Within DFT (PBEsol), Bi_6 on H-terminated Si(100)-(2×1), one H per dimer atom (lowest-energy isomer identified, without surface reaction) (remark: the same calculation in r2SCAN+rVV10 missed its lab check; a cluster changed between flat and heaped in this method; the flat form isn't level) is found to have a per-atom atomization energy of the supported cluster, to free atoms and the bare surface of 2.47 eV and a dissociation energy into adsorbed 4-atom and 2-atom clusters of 1.68 eV.